At the DFT (PBEsol) level, CsCl-type InPd (+1.5% biaxial strain in the (111) plane) shows a N(E) within ~0.2 eV of EF of 0.357 states/eV per atom, a Fermi-surface average of vF of 9.815 10⁵ m/s and an average in-plane stress (tensile positive) of 3.082 GPa.
At the HSE06+D3 level, Ta2Se5 [Pmmn] (-1% biaxial strain in the (001) plane) shows a computed bandgap energy of 1.36 eV.